First-principles data

Calculations on AmTiSiO5 (Cc) with r2SCAN+U shifted to the HSE06 gap yield a refractive index at 589 nm for light polarized almost perpendicular to the bc plane of 1.11, a b-axis refractive index at 589 nm of 1.82 and a RI at 589 nm (4° from the c axis) of 2.19.
With r2SCAN, we obtain for triiron silicide (No. 71) a ρλ along the worst axis of 11.0 ×10⁻¹⁶ Ω m² and a degree of transport spin polarisation of 58 %.
With r2SCAN, we obtain for GaS2SeY4 (No. 10) an unscreened Drude plasma frequency ħω_p of 3.63 eV, a minimum principal-axis bare plasma energy ħω_p,min of 3.28 eV, an energy of the lowest-lying plasmon of 12.48 eV, a −ε1/ε2 at 633 nm of 0.00, a fraction of incident sunlight absorbed by an opaque specimen of 54 % and a T_lum (film thickness 10 nm) of 48 %.
Calculations on AuPt7 (No. 225) with r2SCAN yield a Fermi-level density of states g(EF) in the presence of SOC of 1.19 per eV per atom.
Calculations on LiGe2O2(AsO4) (C2/c) with HSE06 yield a calculated E_gap of 4.67 eV.
Calculations on Co2Fe3MnO24P6 (No. 146) with r2SCAN+U yield a Bader volume averaged over Co sites of 9.7 Å³, a Bader volume averaged over Mn sites of 6.6 Å³, a Bader volume averaged over Fe sites of 7.5 Å³, a Bader volume averaged over P sites of 2.8 Å³ and a Bader volume averaged over O sites of 14.8 Å³.
With HSE06, we obtain for As3Be3Gd (No. 148) a calculated lowest direct bandgap of 1.39 eV.
Calculations on Ga4NiRh3Sr2 (No. 115) with r2SCAN yield a ρλ along the worst axis of 28.1 ×10⁻¹⁶ Ω m².